When Y2AlN3 [P-3m1, trigonal] (at 8 GPa) is calculated with PW91, the hole effective mass (harmonic mean over directions) is 0.421 m₀.